Compound, Symmetry, Functional, Remark, Result
orthorhombic Ag1 Sn3 Sr4, "Pmm2, no. 25", DFT (r2SCAN), -, G-modulus 18.3 GPa; elastic modulus 46.4 GPa; Poisson's ratio 0.27; calculated density 4.89 g cm⁻³; K 32.9 GPa; elastic anisotropy index Aᵁ 0.33
orthorhombic ordered Sc7Zr0.5Ti0.5, "Amm2, no. 38", DFT (r2SCAN), "metallic, and in good metals electrons carry most of the heat", ratio of bulk to shear moduli (K/G) 1.56; speed of longitudinal sound waves 5.82 km/s; transverse sound velocity 3.42 km/s; vm 3.80 km/s; Debye temperature (ΘD) 390 K; minimal lattice thermal conductivity (k_min) 0.84 W m-1 K-1
colemanite (CaB3O4(OH)3·H2O), -, r2SCAN + SOC, -, spin splitting of the valence band 0.00 meV; linear spin-splitting coefficient for holes 0.00 eV Å; SOC-induced conduction-band spin splitting 0.00 meV; spin-splitting strength α in the conduction band 0.00 eV Å
tetragonal Nb1 Ni1 Rh1 Ta1, "P4mm, no. 99", DFT (r2SCAN), -, "optical dielectric constant (real part, 633 nm) 3.5; absorptive part ε2 of the complex permittivity for 633 nm light 26"